DFT results

transition-state theory with Eckart tunneling on ωB97M-V//ωB97X-D3(BJ) predicts that the gas-phase ligand exchange Mo(CH2CHCH2)4 + SiH3N(CH3)2 → Mo(CH2CHCH2)3(N(CH3)2) + SiH3CH2CHCH2 (remark: not checked against measurements; part of the path wasn't followed, so the barrier may be higher) has a log10 of the reaction probability per collision (100 °C, high-pressure limit) of -34.7, a log10 of the reaction probability per collision (200 °C, high-pressure limit) of -28.8, a log10 of the reaction probability per collision (300 °C, high-pressure limit) of -24.9 and a log10 of the reaction probability per collision (400 °C, high-pressure limit) of -22.2. HSE06-D3(BJ)//r2SCAN+rVV10 with a ωB97M-V cluster correction gives the etch step (*Ge)SiCl3 + H2O(g) → *GeH + SiCl3(OH)(g) (H2O breaking the last Si-Ge back bond) on H-Ge(111) surface with each top Ge atom singly terminated (computational cell spanning 1.25 nm² in the surface plane) (remark: r2SCAN+rVV10 missed its lab check on barriers) an activation barrier (from the adsorbed state) of 1.77 eV, a transition-state energy (relative to the separated reactants) of 1.59 eV, a reverse barrier (from the adsorbed products) of 2.33 eV and an overall barrier (largest rise from any state to a later one, desorption included) of 1.77 eV. r2SCAN predicts that an O atom (bonded to 1 Ga and 3 Zn; 3.14 Å from the defect) at interstitial H (charge -1; as a hydroxyl; nearest metals Ga at 2.4 Å, Zn at 2.4 Å, Zn at 2.8 Å, Zn at 3.0 Å and Zn at 3.1 Å) in amorphous ternary oxide containing gallium and zinc in a mole ratio of 1 to 5 (remark: such values missed their lab check; a learned potential made the glass; metals trap two of the electrons, and in HSE06 such forms are almost never as stable as charge +1; includes a lasting rearrangement of the glass) has a quadrupole coupling C_Q of ¹⁷O of -0.91 MHz and a field-gradient asymmetry η of 0.37. PBE0-D3(BJ)/SMD//B3LYP-D4 predicts that Si–N bond cleavage in the silicon nitride cluster model Si(NH2)(OH)2-N(SiH3)2 by HF with H3PO4 in aqueous solution (3 extra explicit H2O, [preassociated etchant] = 1 M, associative mechanism) (remark: this method missed its lab check) has a Gibbs energy of the product complex relative to the separated reactants (25 °C) of -62.9 kJ/mol.